Simulation summary

[r²SCAN+D3(BJ)] monoclinic K₂PbSeTe (P2₁/m) (remark: doubtful: it includes the strain energy of another functional's geometry): enthalpy of formation = -0.99 eV/atom
[r²SCAN+rVV10] rhombohedral FeCuBi₂O₆ (R3), V_O⁰ center (3-fold site), supercell of 40 atoms (remark: not the ground state; doubtful): net μ_spin per cell = 14 μ_B, largest on-site spin moment = 3.732 μ_B
[r2SCAN] orthorhombic NbW(010) slab (Cmmm), 9.1 Å thick film: surface energy σ = 2.79 J/m^2
[r²SCANh] trigonal CaMg₂PAs (P3m1), P_As⁰ center, supercell of 45 atoms: calculated width of the largest electronic gap close to EF = 2.224 eV, calculated highest occupied to lowest unoccupied eigenvalue gap = 2.224 eV
[r2SCAN] orthorhombic Mg₂LaPt (Cmcm), In_Mg center, substituted fraction x = 1/12: density of electronic states g(E) within roughly 0.4 eV on either side of the Fermi level = 0.512 states/eV per atom
[r2SCAN] rhombohedral NiCuAl₂(112̄0) slab (R3m), 8.2 Å thick film: surface energy σ = 1.38 J/m^2
[PBEsol] La2C2N4O (C2/c), Sr substituting for La, 1 in 8: energy of substitution = 2.93 eV
[PBEsol] monoclinic PbO₂(100) slab (C2/m), 7.8 Å thick film: ionization potential (IP) = 7.62 eV